Simulation summary

Within r2SCAN, an O atom (bonded to 1 In and 2 Ga; to 2 Ga without the defect; 3.00 Å from the defect) at an O vacancy holding two H (charge +2; as one H on metal and a hydroxyl; the missing O was bonded to 2 In and 1 Ga; nearest metals Ga at 1.9 Å, In at 2.7 Å, Ga at 3.0 Å, Ga at 3.2 Å and In at 3.4 Å) in a-In-Ga-O (cation ratio In:Ga = 1:2) (remark: such values missed their lab check; a learned potential made the glass) is found to have an oxygen-17 quadrupolar coupling C_Q of 4.31 MHz and an EFG asymmetry parameter η of 0.08.
An O atom (bonded to 2 In and 2 Ga; 3.78 Å from the defect) at interstitial H (charge +1; as a hydroxyl; nearest metals Ga at 2.5 Å, In at 2.6 Å, In at 2.8 Å, In at 3.1 Å and In at 3.3 Å) in amorphous phase of In-Ga-Zn-O with 3:2:1 cation stoichiometry was studied in r2SCAN (remark: such values missed their lab check; a learned potential made the glass), where its oxygen-17 quadrupolar coupling C_Q equals -3.77 MHz and its EFG asymmetry parameter η equals 0.46.
Within r2SCAN, an O atom (bonded to 2 Ga and 1 Zn; 3.64 Å from the defect) at an O vacancy (charge +2; the missing O was bonded to 2 Ga and 1 Zn; nearest metals Ga at 2.3 Å, Zn at 2.3 Å, Ga at 2.4 Å, Ga at 3.1 Å and Ga at 3.4 Å) in a-Ga-Zn-O (cation ratio Ga:Zn = 2:1) (remark: such values missed their lab check; a learned potential made the glass) is found to have an oxygen-17 quadrupolar coupling C_Q of 5.48 MHz and an EFG asymmetry parameter η of 0.25.
An O atom (bonded to 1 Ga and 2 Zn at 1.80 to 1.95 Å) (the 2nd highest in coupling of 3 such) in a-Ga-Zn-O (cation ratio Ga:Zn = 1:1) (quenched structure 6, no defects) was studied in r2SCAN (remark: such values missed their lab check; a learned potential made the glass), where its oxygen-17 quadrupolar coupling C_Q equals 4.73 MHz and its EFG asymmetry parameter η equals 0.34.
An O atom (bonded to 4 In; 2.85 Å from the defect) at an O vacancy holding one H (charge +1; as H on metal; the missing O was bonded to 3 In; nearest metals In at 2.1 Å, In at 2.3 Å, In at 2.4 Å, Zn at 3.1 Å and In at 3.8 Å) in a-In-Zn-O (cation ratio In:Zn = 5:1) was studied in LAK on r²SCAN geometries (remark: such values missed their lab check; a learned potential made the glass), where its oxygen-17 quadrupolar coupling C_Q equals 2.47 MHz.
An O atom (bonded to 1 In, 1 Ga and 1 Zn; 2.83 Å from the defect) at an O vacancy holding two H (charge 0; as two H on metals; the missing O was bonded to 3 Ga and 1 Zn; nearest metals Ga at 1.7 Å, Ga at 2.0 Å, Ga at 2.4 Å, Zn at 2.7 Å and Ga at 3.5 Å) in amorphous phase of In-Ga-Zn-O with 1:4:1 cation stoichiometry was studied in LAK on r²SCAN geometries (remark: such values missed their lab check; a learned potential made the glass), where its oxygen-17 quadrupolar coupling C_Q equals 4.77 MHz.
Within r2SCAN, an O atom (bonded to 2 In and 2 Zn; 2.99 Å from the defect) at an O vacancy holding one H (charge +1; as H on metal; the missing O was bonded to 2 Ga and 1 Zn; nearest metals Ga at 1.7 Å, Zn at 2.2 Å, Ga at 2.9 Å, Ga at 3.0 Å and Zn at 3.3 Å) in amorphous phase of In-Ga-Zn-O with 1:2:1 cation stoichiometry (remark: such values missed their lab check; a learned potential made the glass; includes a lasting rearrangement of the glass; the sign means little, as η is near 1) is found to have an oxygen-17 quadrupolar coupling C_Q of 1.70 MHz and an EFG asymmetry parameter η of 0.97.
Within HSE06 on r²SCAN geometries, an O atom (bonded to 4 In; 2.70 Å from the defect) at an O vacancy holding one H (charge +1; as H on metal; the missing O was bonded to 3 In; nearest metals In at 2.0 Å, In at 2.3 Å, In at 3.4 Å, In at 3.6 Å and In at 3.8 Å) in a-In-Zn-O (cation ratio In:Zn = 2:1) (remark: such values missed their lab check; a learned potential made the glass) is found to have an oxygen-17 quadrupolar coupling C_Q of 1.20 MHz.
Within r2SCAN, an O atom (bonded to 3 Ga; 3.54 Å from the defect) at interstitial H (charge +1; as a hydroxyl; nearest metals Ga at 2.3 Å, Ga at 2.4 Å, Ga at 2.4 Å, Ga at 2.5 Å and Ga at 2.9 Å) in glassy Ga$_2$O$_3$ (remark: such values missed their lab check; a learned potential made the glass) is found to have an oxygen-17 quadrupolar coupling C_Q of 6.45 MHz and an EFG asymmetry parameter η of 0.14.
Within LAK on r²SCAN geometries, an O atom (neighbours In at 2.07 Å (which has 5 O), In at 2.08 Å (5 O), In at 2.17 Å (6 O); 2.62 Å from the defect) at an O vacancy (charge 0; the missing O was bonded to 3 In and 1 Zn; nearest metals In at 2.1 Å, In at 2.1 Å, Zn at 2.6 Å, In at 2.9 Å and Zn at 3.7 Å) in amorphous phase of In-Ga-Zn-O with 10:1:1 cation stoichiometry (remark: such values missed their lab check; a learned potential made the glass; the sign means little, as η is near 1) is found to have an oxygen-17 quadrupolar coupling C_Q of -3.70 MHz and an EFG asymmetry parameter η of 0.87.
Within r2SCAN, an O atom (bonded to 3 In and 1 Ga; 2.64 Å from the defect) at interstitial H (charge -1; as H on metal; nearest metals Ga at 1.6 Å, Ga at 2.9 Å, In at 2.9 Å, In at 3.0 Å and Ga at 3.2 Å) in a-In-Ga-O (cation ratio In:Ga = 3:1) (remark: such values missed their lab check; a learned potential made the glass; usually not the lowest form at this charge) is found to have an oxygen-17 quadrupolar coupling C_Q of 1.56 MHz and an EFG asymmetry parameter η of 0.85.
Within HSE06 on r²SCAN geometries, an O atom (neighbours Zn at 1.91 Å (which has 4 O), Zn at 1.98 Å (5 O), In at 2.06 Å (3 O); 1.89 Å from the defect) at an O vacancy with one H 4.2 Å away (charge -1; as H on metal; the missing O was bonded to 2 In and 2 Zn; the metals nearest to the vacant site are In at 1.6 Å, Zn at 2.0 Å, Zn at 2.5 Å, In at 3.1 Å and Zn at 3.3 Å) in a-In-Zn-O (cation ratio In:Zn = 1:2) (remark: such values missed their lab check; a learned potential made the glass; it may ionize in a larger cell; metals trap two of the electrons, and in HSE06 such forms are almost never as stable as charge +1) is found to have an oxygen-17 quadrupolar coupling C_Q of 4.98 MHz and an EFG asymmetry parameter η of 0.48.
Within r2SCAN, an O atom (neighbours Ga at 1.81 Å (which has 4 O), Ga at 1.85 Å (3 O), In at 2.24 Å (6 O); 3.26 Å from the defect) at an O vacancy (charge 0; the missing O was bonded to 1 In and 2 Ga; nearest metals Ga at 1.7 Å, Ga at 1.8 Å, In at 2.6 Å, In at 3.2 Å and Zn at 3.5 Å) in amorphous phase of In-Ga-Zn-O with 2:3:1 cation stoichiometry (remark: such values missed their lab check; a learned potential made the glass) is found to have an oxygen-17 quadrupolar coupling C_Q of 5.65 MHz and an EFG asymmetry parameter η of 0.44.
An O atom (bonded to 1 In and 2 Ga; 3.98 Å from the defect) at interstitial H (charge -1; as a hydroxyl; nearest metals Zn at 2.4 Å, Zn at 2.4 Å, Zn at 2.4 Å, Ga at 2.6 Å and In at 2.7 Å) in amorphous phase of In-Ga-Zn-O with 1:3:2 cation stoichiometry was studied in LAK on r²SCAN geometries (remark: such values missed their lab check; a learned potential made the glass; metals trap two of the electrons, and in HSE06 such forms are almost never as stable as charge +1; includes a lasting rearrangement of the glass), where its oxygen-17 quadrupolar coupling C_Q equals 4.59 MHz.
Within r2SCAN, an O atom (bonded to 3 Ga at 1.84 to 1.91 Å) in a-Ga-Zn-O (cation ratio Ga:Zn = 5:1) (quenched structure 8, no defects) (remark: such values missed their lab check; a learned potential made the glass) is found to have an oxygen-17 quadrupolar coupling C_Q of 4.24 MHz and an EFG asymmetry parameter η of 0.48.
An O atom (bonded to 1 In, 1 Ga and 1 Zn at 1.96 to 2.06 Å) in amorphous phase of In-Ga-Zn-O with 1:1:2 cation stoichiometry (quenched structure 8, no defects) was studied in HSE06 on r²SCAN geometries (remark: such values missed their lab check; a learned potential made the glass), where its oxygen-17 quadrupolar coupling C_Q equals -3.90 MHz.
Within r2SCAN, an O atom (bonded to 4 In at 2.12 to 2.33 Å) in amorphous In-Ga oxide (In:Ga = 1:1) (defect-free, quenched sample 6) (remark: such values missed their lab check; a learned potential made the glass) is found to have an oxygen-17 quadrupolar coupling C_Q of 0.61 MHz and an EFG asymmetry parameter η of 0.52.
An O atom (bonded to 4 In; 3.53 Å from the defect) at interstitial H (charge +1; as a hydroxyl; nearest metals In at 2.5 Å, In at 2.7 Å, In at 2.7 Å, In at 2.8 Å and In at 2.9 Å) in a-In-Ga-O (cation ratio In:Ga = 2:1) was studied in r2SCAN (remark: such values missed their lab check; a learned potential made the glass), where its oxygen-17 quadrupolar coupling C_Q equals 2.14 MHz and its EFG asymmetry parameter η equals 0.39.
Within LAK on r²SCAN geometries, an O atom (bonded to 4 Zn; to 3 Zn without the defect; 2.88 Å from the defect) at an O vacancy holding two H (charge 0; as two H on metals; the missing O was bonded to 3 In and 1 Zn; nearest metals In at 2.0 Å, In at 2.1 Å, Zn at 2.5 Å, In at 2.6 Å and Zn at 3.2 Å) in amorphous In-Ga-Zn oxide (In:Ga:Zn = 2:1:3) (remark: such values missed their lab check; a learned potential made the glass) is found to have an oxygen-17 quadrupolar coupling C_Q of 2.13 MHz.
Within HSE06 on r²SCAN geometries, an O atom (bonded to 1 In and 3 Zn; 3.95 Å from the defect) at an O vacancy (charge 0; the missing O was bonded to 2 In and 2 Zn; nearest metals Zn at 1.7 Å, In at 1.9 Å, In at 2.3 Å, Zn at 2.3 Å and Zn at 2.9 Å) in amorphous In-Zn oxide (In:Zn = 1:5) (remark: such values missed their lab check; a learned potential made the glass; it may ionize in a larger cell) is found to have an oxygen-17 quadrupolar coupling C_Q of 3.14 MHz.
An O atom (bonded to 4 Zn at 1.90 to 2.03 Å) in a-Ga-Zn-O (cation ratio Ga:Zn = 1:2) (quenched structure 4, no defects) was studied in HSE06 on r²SCAN geometries (remark: such values missed their lab check; a learned potential made the glass; the sign means little, as η is near 1), where its oxygen-17 quadrupolar coupling C_Q equals -2.29 MHz.
Within HSE06 on r²SCAN geometries, an O atom (bonded to 2 In and 1 Ga at 1.86 to 2.18 Å) in a-In-Ga-O (cation ratio In:Ga = 1:5) (quenched structure 5, no defects) (remark: such values missed their lab check; a learned potential made the glass) is found to have an oxygen-17 quadrupolar coupling C_Q of 3.86 MHz.
Within LAK on r²SCAN geometries, an O atom (bonded to 2 In and 1 Ga; 2.59 Å from the defect) at interstitial H (charge -1; as H on metal; nearest metals In at 1.8 Å, In at 2.3 Å, In at 2.7 Å, In at 3.0 Å and Ga at 3.2 Å) in amorphous phase of In-Ga-Zn-O with 3:1:1 cation stoichiometry (remark: such values missed their lab check; a learned potential made the glass; usually not the lowest form at this charge) is found to have an oxygen-17 quadrupolar coupling C_Q of 4.99 MHz.
Within r2SCAN, an O atom (bonded to 2 In, 1 Ga and 1 Zn; 3.48 Å from the defect) at an O vacancy with one H 2.6 Å away (charge -1; as H on metal; the missing O was bonded to 3 In; the metals nearest to the vacant site are In at 1.7 Å, In at 1.8 Å, In at 2.3 Å, In at 3.1 Å and Ga at 3.4 Å) in amorphous phase of In-Ga-Zn-O with 2:1:1 cation stoichiometry (remark: such values missed their lab check; a learned potential made the glass; it may ionize in a larger cell; metals trap two of the electrons, and in HSE06 such forms are almost never as stable as charge +1) is found to have an oxygen-17 quadrupolar coupling C_Q of -2.58 MHz and an EFG asymmetry parameter η of 0.41.
Within r2SCAN, an O atom (bonded to 4 Zn; 2.66 Å from the defect) at interstitial H (charge -1; as H on metal; nearest metals Zn at 1.6 Å, Zn at 1.7 Å, Zn at 2.4 Å, Zn at 2.4 Å and Zn at 3.0 Å) in a-Ga-Zn-O (cation ratio Ga:Zn = 1:5) (remark: such values missed their lab check; a learned potential made the glass; usually not the lowest form at this charge) is found to have an oxygen-17 quadrupolar coupling C_Q of -3.13 MHz and an EFG asymmetry parameter η of 0.12.
Within HSE06 on r²SCAN geometries, an O atom (bonded to 1 In, 1 Ga and 1 Zn at 1.83 to 2.06 Å) in amorphous In-Ga-Zn oxide (In:Ga:Zn = 1:3:6) (defect-free, quenched sample 5) (remark: such values missed their lab check; a learned potential made the glass) is found to have an oxygen-17 quadrupolar coupling C_Q of 3.54 MHz.
Within r2SCAN, an O atom (bonded to 5 Zn; 2.94 Å from the defect) at interstitial H (charge -1; as H on metal; nearest metals Zn at 1.6 Å, In at 1.9 Å, Zn at 2.7 Å, Zn at 3.0 Å and Zn at 3.1 Å) in a-In-Zn-O (cation ratio In:Zn = 1:3) (remark: such values missed their lab check; a learned potential made the glass; usually not the lowest form at this charge) is found to have an oxygen-17 quadrupolar coupling C_Q of 2.41 MHz and an EFG asymmetry parameter η of 0.27.
Within r2SCAN, an O atom (bonded to 2 In and 1 Ga; 3.90 Å from the defect) at interstitial H (charge -1; as H on metal; nearest metals In at 1.8 Å, Zn at 2.5 Å, Ga at 2.9 Å, In at 3.1 Å and Ga at 3.1 Å) in amorphous InGaZnO4 (cooled at 3 K/ps) (remark: such values missed their lab check; a learned potential made the glass; usually not the lowest form at this charge; includes a lasting rearrangement of the glass) is found to have an oxygen-17 quadrupolar coupling C_Q of 4.10 MHz and an EFG asymmetry parameter η of 0.39.